Simulation summary

Q: What does DFT-r2SCAN give for CaLuHf₂N₄ [No. 10]?
A: The formation energy per atom is -1.9 eV atom⁻¹.

Task: estimate the DFT-r2SCAN result for Zn₃BeSe₄ [No. 121] (temperature: 300).
Answer: maximum directional lattice thermal conductivity at room temperature from the Boltzmann transport equation with r2SCAN 15.48 W m-1 K-1, isotope-pure κ_ph at room temperature, averaged over directions (BTE, r2SCAN) 16.23 W m-1 K-1, τ_4ph⁻¹/τ_tot⁻¹ for heat-carrying modes (r2SCAN-BTE, T = 300 K) 12.7 %, Λ_50 at room temperature (phonon BTE, r2SCAN) 159.6 nm, lattice thermal conductivity along the a axis at room temperature from the Boltzmann transport equation with r2SCAN 15.48 W m-1 K-1 and b-axis lattice thermal conductivity at room temperature from the Boltzmann transport equation with r2SCAN 15.48 W m-1 K-1

Q: What does r²SCAN+rVV10 give for SnAs [No. 194]?
A: The calculated energy gap is 0.0 eV.

Task: estimate the DFT-r2SCAN result for the (2 1 1) PbRe₄O₁₂ surface [No. 229].
Answer: surface energy 1.1 J m⁻²

Q: What does DFT-r2SCAN give for KNa4Ca4V4O16F [I-4]?
A: The magnetic moment per atom is 0.0 Bohr magnetons per atom.

Q: What does DFT-HSE06 give for ordered CdSn₀.₅Si₀.₅As₂ [No. 82]?
A: The calculated minimum direct band gap is 0.84 eV, the calculated band gap with SOC is 0.76 eV, the mass density is 5.33 g/cc and the energy above the convex hull of competing phases is 3 meV per atom.

Task: estimate the r²SCAN+D4 result for W3Se2S4 [P-3m1].
Answer: G 40 GPa and elastic modulus 96 GPa

Q: What does DFT-r2SCAN give for Nb17V6Tc8O16 [P4/mmm]?
A: The formation energy per atom is -1.6 eV atom⁻¹.

Q: What does r²SCAN+rVV10 give for the (1 0 0) Li₇Cu₃AlGe₄ surface [No. 215]?
A: The electron work function is 3.5 eV.

Q: What does phonons alone in r²SCAN, at 300 K give for Zr6CO2 [P-31m]?
A: The electron MFP at room temperature (r²SCAN, incl. SOC correction if any) is 1.5 nm and the phonon contribution to the electrical resistivity at room temperature is 133.99 micro-ohm cm.

Task: estimate the r²SCAN+U result for the (1 2 0) FeCrO₃ surface [No. 33].
Answer: E_vac − E_VBM 5.5 eV

Task: estimate the DFT-r2SCAN result for MoO₂Cl₂ [No. 36].
Answer: average volume per atom 22 Å^3/atom